Computed values

- PbLi2Sn (space group Fm-3m), (110) surface, 9.9 Å film: PBEsol workfunction 3.5 eV